Calculated properties

formula	symmetry	system	theory	remark	E_f [eV]
CdSb2	I4122	neutral Cd interstitial, 24-atom cell, Cd-rich	HSE06	doubtful: it includes the strain energy of another functional's geometry	1.02
MoCo5PtAl	Amm2	neutral Co-on-Mo antisite, 32-atom cell, from the pure elements	GGA-PBEsol	-	0.43
trigonal Cd5ZnS4Se2	P3m1	neutral S-site vacancy (site 1 of 4), 36-site supercell, all Δμ = 0 relative to the elemental phases	r²SCAN	-	3.16
rhombohedral AuSn2Sb	R-3m	neutral Au antisite on the Sn site, 28-site supercell, all Δμ = 0 relative to the elemental phases	GGA-PBEsol	-	0.33
MgPt6Al	P4/mmm	neutral Pt vacancy (next to 4 Mg and 8 Pt), 32-atom cell, from the pure elements	r²SCAN	-	1.98
Ta2MoN3	P-62m	neutral Ta-on-Mo antisite, 36-atom cell, from the pure elements	r²SCAN	-	-2.22
cubic Ba2TiFeO6	Fm-3m	neutral Fe-site vacancy, 40-site supercell, all Δμ = 0 relative to the elemental phases	r²SCAN	-	7.93
orthorhombic ordered Rb0.8K0.2I	Immm	neutral H interstitial defect, 30-site supercell, all Δμ = 0 relative to the elemental phases	WC	doubtful: it includes the strain energy of another functional's geometry	1.93
211 MAX phase vanadium aluminum carbide	-	neutral N interstitial defect, 32-site supercell, all Δμ = 0 relative to the elemental phases	r²SCAN	doubtful: two programs disagree under PBEsol	-0.67
orthorhombic ScGe3	Cmcm	neutral Ge-site vacancy (site 2 of 3), 32-site supercell, μ_Ge at the Ge-rich limit	LDA	doubtful: it includes the strain energy of another functional's geometry	1.57
Y2Pd4Ga3Ge	P-4m2	neutral Pd vacancy (site 3 of 3), 30-atom cell, from the pure elements	PET-OMat-S (machine-learned potential)	-	1.38
Ca3MgPd8	Cm	neutral C interstitial, 36-atom cell, from the pure elements	HSE06	doubtful: it includes the strain energy of another functional's geometry	2.16